Simulation summary

Compound & Case & Theory & Remark & Removal energy (at the easiest site found, with any ligands taken from the surface) [eV] \\
\hline
otherwise bare amorphous HfO2 slab carrying 5.0 adsorbed HF per nm² & removal of one surface atom as HfF4(g), 1.20 nm² cell & rev-vdW-DF2//r2SCAN+rVV10 & not checked against measurements; a rebuilt layer, which a real surface needn't reach; an upper bound; one patch of a glass that a learned potential made & 4.79 \\
initially bare TiN(111), ending in Ti, after replacing 6.5 N per nm² by 3 Cl each & removal of one surface atom as TiCl(g), 0.93 nm² cell & r2SCAN+rVV10 & not checked against measurements; a rebuilt layer, which a real surface needn't reach; an upper bound; r2SCAN+rVV10's magnetism here may be an artefact; the slab may be too thin & 4.66 \\
initially bare Cu(110), after adsorbing 16.7 N per nm² & removal of one surface atom as Cu(g), 0.72 nm² cell & rev-vdW-DF2//r2SCAN+rVV10 & not checked against measurements; a rebuilt layer, which a real surface needn't reach; an upper bound; the slab may be too thin & 4.29 \\
AlN(10-10), with one F on each top Al and one H on each top N, after adsorbing 4.3 HF per nm² & removal of one surface atom as NH3(g), 0.93 nm² cell & HSE06//r2SCAN+rVV10 & not checked against measurements; a rebuilt layer, which a real surface needn't reach; an upper bound & 1.51 \\
initially bare NiAl(110), after adsorbing 17.3 H per nm² & removal of one surface atom as AlH3(g), 0.92 nm² cell & RPBE//r2SCAN+rVV10 & not checked against measurements; an upper bound & 2.44 \\
bixbyite-type In2O3(111) with 10.1 HBr per nm² adsorbed on the clean surface & removal of one surface atom as InBr3(g), 1.78 nm² cell & r2SCAN+rVV10 & not checked against measurements; a rebuilt layer, which a real surface needn't reach; an upper bound & 1.29 \\
initially bare Si0.5Ge0.5(100), with buckled dimers (p(2×2)), after adsorbing 3.3 HF per nm² & removal of one surface atom as GeF4(g), 1.23 nm² cell & RPBE//r2SCAN+rVV10 & not checked against measurements; an upper bound; one random arrangement of the alloy & 8.04 \\
Ru(0001), with a quarter layer of O in hcp hollows (2×2), after adsorbing 15.9 F per nm² & removal of one surface atom as RuOF4(g), 1.01 nm² cell & rev-vdW-DF2//r2SCAN+rVV10 & not checked against measurements; a rebuilt layer, which a real surface needn't reach; an upper bound & 2.37 \\